Computed values

BiGa2IrO8 (Cmmm, No. 65)
functional: DFT (r2SCAN)
computed smallest direct gap: 0.59 eV

CsBe2AcF8 (R-3, No. 148)
functional: hybrid DFT (HSE06)
computed smallest direct gap: 8.62 eV
computed energy gap including spin-orbit interaction: 8.54 eV
computed min. direct gap (incl. SOC): 8.54 eV

chromium uranate (CrUO4) (Pbcn, No. 60)
functional: hybrid DFT (HSE06)
computed smallest direct gap: 3.32 eV

wurtz-kesterite Ag2CdSnS4
functional: hybrid DFT (HSE06)
computed smallest direct gap: 1.58 eV
computed energy gap including spin-orbit interaction: 1.57 eV
computed min. direct gap (incl. SOC): 1.57 eV

Na2AgPtO4 (P2/m, No. 10)
functional: hybrid DFT (HSE06)
computed smallest direct gap: 1.86 eV
computed energy gap including spin-orbit interaction: 1.70 eV

alpha-palladium chloride (Pnnm, No. 58)
functional: hybrid DFT (HSE06)
computed smallest direct gap: 2.84 eV
computed energy gap including spin-orbit interaction: 2.33 eV

Ba3SrN2F2 (Cm, No. 8)
functional: hybrid DFT (HSE06)
computed smallest direct gap: 2.17 eV
computed energy gap including spin-orbit interaction: 2.15 eV

C2H8N2O7V2Zn2 (P21, No. 4)
functional: r2SCAN+U+rVV10
computed smallest direct gap: 3.48 eV